At the r2SCAN+D3(BJ)-ATM level, barium thallium tantalum oxide (Ba2TlTaO6) [Fm-3m, cubic] shows a static dielectric constant of 39.